a-InGaZnO$_4$ at a low density of 5.53 g/cm³, Ga atom (bonded to 5 O; to 4 O without the defect; 2.46 Å from the defect) at interstitial H (charge -1; as a hydroxyl; nearest metals Zn at 2.4 Å, Ga at 2.4 Å, Ga at 2.5 Å, Ga at 2.6 Å and In at 2.7 Å); LAK on r2SCAN geometries (remark: such values missed their lab check; a learned potential made the glass; metals trap two of the electrons, and in HSE06 such forms are almost never as stable as charge +1; includes a lasting rearrangement of the glass); quadrupole coupling C_Q of ⁷¹Ga: 15.1 MHz
a-In–Ga–Zn–O with cation ratio In:Ga:Zn = 1:2:1, Ga atom (bonded to 5 O; 2.38 Å from the defect) at interstitial H (charge +1; as a hydroxyl; nearest metals Ga at 2.4 Å, Ga at 2.4 Å, Zn at 2.4 Å, Ga at 2.7 Å and Zn at 2.9 Å); DFT (r2SCAN) (remark: such values missed their lab check; a learned potential made the glass; the sign means little, as η is near 1); quadrupole coupling C_Q of ⁷¹Ga: -12.8 MHz; field-gradient asymmetry η: 0.99
non-crystalline Ga$_2$O$_3$, Ga atom (bonded to 4 O; to 5 O without the defect; 2.25 Å from the defect) at an O vacancy (charge +2; the missing O was bonded to 3 Ga; nearest metals Ga at 2.2 Å, Ga at 2.4 Å, Ga at 2.7 Å, Ga at 3.4 Å and Ga at 3.5 Å); DFT (r2SCAN) (remark: such values missed their lab check; a learned potential made the glass); quadrupole coupling C_Q of ⁷¹Ga: -22.1 MHz; field-gradient asymmetry η: 0.33
amorphous In-Ga-Zn oxide (In:Ga:Zn = 1:3:2), Ga atom (bonded to 5 O at 1.86 to 2.11 Å), defect-free, quenched sample 3; DFT (r2SCAN) (remark: such values missed their lab check; a learned potential made the glass; the sign means little, as η is near 1); quadrupole coupling C_Q of ⁷¹Ga: -11.1 MHz; field-gradient asymmetry η: 0.91
amorphous Ga-Zn-O with Ga:Zn = 5:1, Ga atom (bonded to 4 O; 3.76 Å from the defect) at an O vacancy holding one H (charge -1; as H on metal; the missing O was bonded to 3 Ga; nearest metals Ga at 1.6 Å, Ga at 1.8 Å, Ga at 2.1 Å, Ga at 3.4 Å and Ga at 3.4 Å); DFT (r2SCAN) (remark: such values missed their lab check; a learned potential made the glass; metals trap two of the electrons, and in HSE06 such forms are almost never as stable as charge +1); quadrupole coupling C_Q of ⁷¹Ga: 21.4 MHz; field-gradient asymmetry η: 0.64
a-In–Ga–Zn–O with cation ratio In:Ga:Zn = 1:3:6, Ga atom (bonded to 4 O; 3.83 Å from the defect) at interstitial H (charge -1; as a hydroxyl; nearest metals Zn at 2.4 Å, Zn at 2.4 Å, In at 2.6 Å, Zn at 2.7 Å and Zn at 2.7 Å); DFT (r2SCAN) (remark: such values missed their lab check; a learned potential made the glass; metals trap two of the electrons, and in HSE06 such forms are almost never as stable as charge +1); quadrupole coupling C_Q of ⁷¹Ga: 18.4 MHz; field-gradient asymmetry η: 0.31
amorphous In-Ga-Zn oxide (In:Ga:Zn = 2:1:1), Ga atom (bonded to 4 O at 1.82 to 1.87 Å), defect-free, quenched sample 4; DFT (r2SCAN) (remark: such values missed their lab check; a learned potential made the glass); quadrupole coupling C_Q of ⁷¹Ga: 9.6 MHz; field-gradient asymmetry η: 0.35
amorphous In-Ga-Zn oxide (In:Ga:Zn = 4:2:3), Ga atom (bonded to 5 O; 3.70 Å from the defect) at interstitial H (charge -1; as H on metal; nearest metals In at 1.8 Å, In at 2.2 Å, Zn at 2.4 Å, In at 2.5 Å and In at 3.1 Å); LAK on r2SCAN geometries (remark: such values missed their lab check; a learned potential made the glass; usually not the lowest form at this charge); quadrupole coupling C_Q of ⁷¹Ga: -20.8 MHz